First-principles data

DFT (LDA) predicts that orthorhombic PdSe₂F (C222₁) (remark: doubtful: it includes the strain energy of another functional's geometry) has a formation energy of -0.62 eV per atom. hybrid DFT (HSE06) predicts that orthorhombic VWAl (Cmcm) has a formation energy of -0.17 eV per atom. hybrid DFT (HSE06) predicts that Mg2Sn3 (R-3m) has a formation energy of -0.01 eV per atom. BEEF-vdW predicts that rhombohedral SrMgPdZn (R3m) has a formation energy of -0.45 eV per atom. DFT (r2SCAN) predicts that Ge7Si3C4 (R3m) has a formation energy of 0.51 eV per atom. BEEF-vdW gives hexagonal Lu₄SnC₂Sb (P6̄m2) a formation energy of -0.64 eV per atom. HSE06+D3(BJ) gives monoclinic C₄S₆ (P2₁/c) a formation energy of 0.23 eV per atom. MS0 predicts that tetragonal AgSc₂AsSe₂ (I4̄m2) has a formation energy of -1.02 eV per atom. PET-OMat-S+D3(BJ) (machine-learned potential) predicts that orthorhombic BeZn₃S₂Se₂ (Amm2) has a formation energy of -0.78 eV per atom. DFT (PBEsol) predicts that Be2CdZn2Te5 (I-4m2) has a formation energy of -0.34 eV per atom. WC predicts that tetragonal LaMnGa (P4/nmm) (remark: not the ground state; doubtful: it includes the strain energy of another functional's geometry) has a formation energy of -0.23 eV per atom. DFT (r2SCAN) predicts that Ta2GaC (R3m) has a formation energy of -0.61 eV per atom. WC gives tetragonal BaPtZn₃ (I4mm) (remark: doubtful: it includes the strain energy of another functional's geometry) a formation energy of -0.39 eV per atom. DFT (LDA) predicts that SiTe (Cmc21) (remark: doubtful: it includes the strain energy of another functional's geometry) has a formation energy of 0.04 eV per atom. DFT (r2SCAN) gives Zn2CdGe3As6 (C2) a formation energy of -0.16 eV per atom. hybrid DFT (HSE06) predicts that Y3Lu3Ru4In2 (I4/mmm) has a formation energy of -0.58 eV per atom. DFT (PBEsol) gives monoclinic CsVS₂ (C2/c) a formation energy of -1.15 eV per atom. PET-OMAD-S (machine-learned potential) gives orthorhombic Ti₃AlB₄ (Pmmm) a formation energy of -0.93 eV per atom. DFT (PBEsol) predicts that Sn3Ge3Si2 (Pmm2) has a formation energy of 0.10 eV per atom. TM predicts that rhombohedral Sr₃TaVO₈ (R3m) has a formation energy of -2.98 eV per atom. DFT (PBEsol) gives Mg2ZnAs2 (P3m1) a formation energy of -0.46 eV per atom. r2SCAN+D3(BJ)-ATM predicts that InGa2AlO6 (R-3) has a formation energy of -2.26 eV per atom. hybrid DFT (HSE06) gives tetragonal EuAg₂GaGe (I4mm) a formation energy of -0.35 eV per atom. SevenNet-l3i5 (machine-learned potential) gives tetragonal ordered Mg₀.₅Cd₀.₅PbAs₂ (I4̄) a formation energy of -0.07 eV per atom. N12 gives Na2TlInBr4 (P2/m) a formation energy of -1.09 eV per atom. DFT (PBEsol) gives monoclinic ordered In₀.₅Ga₀.₅P₀.₂₅Sb₀.₇₅ (Cm) a formation energy of -0.12 eV per atom. SevenNet-l3i5 (machine-learned potential) predicts that monoclinic Cs₂SrPb₂Se₄ (C2/m) has a formation energy of -1.10 eV per atom. vdW-DF3-opt1 predicts that tetragonal Zr₅TaSi₄ (P4/m) has a formation energy of -0.87 eV per atom. DFT (PBEsol) gives trigonal CdPbTeO₆ (P312) a formation energy of -1.01 eV per atom. MACE-MPA-0 (machine-learned potential) gives cubic Ca₃ZnO (Pm3̄m) a formation energy of -1.28 eV per atom. DFT (PBEsol) predicts that Mg3Hg4S5Se2 (R3m) has a formation energy of -0.67 eV per atom. DFT (PBEsol) predicts that monoclinic Cd₂Be₄SOTe₄ (C2) has a formation energy of -0.54 eV per atom.